Calculations on SiH$_{3}$N(CH$_{3}$)$_{2}$/IrSi(011) (b < a < c setting, Si-terminated) with 19.1 Ir/nm² preadsorbed (1.57 nm² cell) with optB88-vdW//rev-vdW-DF2 (remark: the same calculation in rev-vdW-DF2 missed its lab check on clean surfaces; it may split as it lands) yield an adsorption energy (negative if bound) of -1.67 eV. Calculations on the ($\mathrm{N_{i}}$ + $\mathrm{C_{i}}$) complex in diamond cubic silicon (net spin 1 μB at charge 0 and 0 μB at charge -1) with DD-r2SCAN yield a mass-weighted displacement ΔQ between the charge states (0/-1) of 0.73 amu^½ Å and a largest displacement of an atom between the charge states (0/-1) of 0.05 Å. With rev-vdW-DF2, we obtain for AlH$_{3}$(N(CH$_{3}$)$_{3}$) on the Al-covered Mo(110) surface (14.3 Al nm⁻²) (1.12 nm² cell) (remark: this method missed its lab check on clean surfaces) an adsorption energy (negative if bound) of -1.70 eV. With r²SCAN, we obtain for Mg on Si's site next to S on O's site in alpha-quartz SiO2 (P3221) (in its lowest form at each charge) (remark: not checked against measurements) a relaxation volume (charge -2, Fermi level at the valence band top) of 36.2 Å³, a relaxation volume (charge -2, Fermi level at the conduction band bottom) of 6.3 Å³, a slope of the formation energy with tensile biaxial strain in the (001) plane (charge -2, Fermi level at the valence band top) of -175 meV/%, a slope of the formation energy with tensile strain under uniaxial stress along [100] (charge -2, Fermi level at the valence band top, minimum over orientations) of -118 meV/% and a slope of the formation energy with tensile strain under uniaxial stress along [100] (charge -2, Fermi level at the valence band top, maximum over orientations) of -15 meV/%. Calculations on the Co(CH$_{2}$CHCH$_{2}$)(CO)$_{3}$ + TiCl$_{4}$ → CoCl(CO)$_{3}$ + Ti(CH$_{2}$CHCH$_{2}$)Cl$_{3}$ TS (ligand exchange, gas phase) (singlet path, step 1 of 2) with ωB97X-D3(BJ) yield a Ti-C distance (bond that the reaction forms) of 3.38 Å and a Ti-C Mayer bond order (bond that the reaction forms) of 0.10. With HSE06, we obtain for $\mathrm{N_{O}}$ in ordered Hf$_{0.5}$Zr$_{0.5}$O$_{2}$ (Pc, No. 7) (on the O site with 2 Hf + 1 Zr neighbours at a mean 2.11 Å, net spin 1 μB at charge +2 and 0 μB at charge +1, in a metastable form at charge +1) (remark: the host also self-traps holes; such barriers missed their lab check, and real ones can be far lower) a classical capture barrier from the configuration-coordinate curves (hole capture at charge +1) of 0.18 eV and a Marcus capture barrier (hole capture at charge +1) of 0.17 eV. With harmonic transition-state theory on rev-vdW-DF2, we obtain for Ta(CH$_{3}$O)(NH$_{2}$)* dissociation into Ta(NH$_{2}$)* + CH$_{3}$O* on the nitrogen-terminated (10$\bar{1}$1) surface of ε-TaN (remark: this method missed its lab check on barriers) a log10 of the forward rate constant in s⁻¹ (200 °C) of 1.9, a log10 of the forward rate constant in s⁻¹ (300 °C) of 3.7, a log10 of the forward rate constant in s⁻¹ (400 °C) of 5.0 and a log10 of the backward rate constant in s⁻¹ (300 °C, per site at unit coverages) of 6.5. Calculations on the reaction Zr(C2H5)Cl3* + H* → ZrCl3* + C2H6* on Al-terminated D023-ZrAl3(110) with rev-vdW-DF2 (remark: the saddle is only one stage's, and another may be higher; DFT didn't follow the whole path) yield a Zr-C distance in the transition state (breaking bond) of 2.43 Å, a C-H distance in the transition state (forming bond) of 1.50 Å, a magnitude of the transition state's imaginary frequency (rigid slab) of 923 cm-1, a net Bader charge on the adsorbate in the transition state of -1.39 e and a zero-point correction to the forward barrier of 0.00 eV. With HSE06, we obtain for the ($\mathrm{As_{Ge}}$ + $\mathrm{As_{Ge}}$) complex in rutile germania (P4$_{2}$/mnm, No. 136) (in its lowest form at each charge) (remark: the pair may not be bound; not checked against measurements) a lowest principal value of the elastic dipole (positive if it expands the crystal) (charge +2, Fermi level at the valence band top) of -4.4 eV, a middle principal value of the elastic dipole (positive if it expands the crystal) (charge +2, Fermi level at the valence band top) of -0.8 eV and a highest principal value of the elastic dipole (positive if it expands the crystal) (charge +2, Fermi level at the valence band top) of 0.0 eV. Calculations on a parallel bilayer of GaSe-type AlTe in AbbA BccB stacking (sites lettered from the bottom, anions in capitals) with HSE06 on r2SCAN+rVV10 geometries (remark: not checked against measurements) yield a calculated band gap of 2.00 eV. Calculations on the gas-phase oxygen transfer Rh(acac)(cod) + N2O → RhO(acac)(cod) + N2 (acac: acetylacetonate, cod: 1,5-cyclooctadiene) with r2SCAN-D4//ωB97X-D3(BJ) (remark: the same calculation in ωB97M-V missed its lab check on activation energies; a far lower saddle may exist) yield an activation enthalpy at 298 K (from separated reactants, triplet path) of 150.9 kJ/mol. Calculations on an O atom (bonded to 2 Ga and 1 Zn; 2.61 Å from the defect) at an O vacancy holding one H (charge +1; as H on metal; the missing O was bonded to 1 Ga and 3 Zn; nearest metals Zn at 2.0 Å, Zn at 2.0 Å, Ga at 2.1 Å, Zn at 2.1 Å and Ga at 3.2 Å) in amorphous Ga-Zn-O with Ga:Zn = 1:1 with r²SCAN (remark: such values missed their lab check; a learned potential made the glass) yield a quadrupole coupling C_Q of ¹⁷O of 5.67 MHz and a field-gradient asymmetry η of 0.22. Calculations on a short-circuited Ru(0001)/HfO$_{2}$(111)/Ru(0001) capacitor with a polar Pca2_1 film (6 cation planes thick, hcp Ru strained to fit the film, abrupt single-domain model, polarization counted from cubic fluorite, polarized from bottom to top, with one O vacancy just under cation plane 3 from the bottom (by its place in the cubic fluorite), on a site that is fourfold in the bulk, one per 45 Å², neutral cell) with PBEsol with a finer k-mesh on r2SCAN+rVV10 geometries (remark: not checked against measurements) yield a vacancy formation energy (relative to O2 at 0 K, uncorrected) of 6.20 eV. With LAK on r2SCAN geometries, we obtain for an O atom (bonded to 3 Ga; 3.47 Å from the defect) at an O vacancy holding one H (charge +1; as H on metal; the missing O was bonded to 3 Ga; nearest metals Ga at 1.7 Å, Ga at 2.7 Å, Ga at 2.8 Å, Ga at 3.1 Å and Ga at 3.4 Å) in amorphous Ga-Zn-O with Ga:Zn = 5:1 (remark: such values missed their lab check; a learned potential made the glass) a quadrupole coupling C_Q of ¹⁷O of 4.31 MHz. With r2SCAN on r2SCAN+rVV10 geometries, we obtain for a surface Si atom (bonded to 3 N, and to F of the adsorbate; 0.2 Å below the adsorbate-free surface's top heavy atom; Si-N 1.68 to 1.75 Å, Si-adsorbate F 1.57 Å; one of 3 alike) beside reacted SF6 (split into F2S (on N) and 4 × F (on Si)) on bare β-Si3N4(0001) (coverage 0.67 per nm²) (remark: the surface is metastable, as it has a lower form; other products may be lower) a Bader charge of Si (ground state) of 3.13 e, a Bader charge of Si (with the core hole, counting its charge) of 3.16 e and a range of the initial-state Si 2p3/2 shifts over the like atoms (highest less lowest) of 0.34 eV. Calculations on interstitial O in zinc-blende InP (F-43m) (charge 0, C1 but nearly Cs symmetry, local vibrational mode: the 4th highest of 5 found about its light atoms, mostly of atoms other than the defect's O) with r²SCAN (remark: the defect has a further local mode, which wasn't calculated; may lie within the host's longitudinal optical band) yield a harmonic wavenumber of 354 cm-1.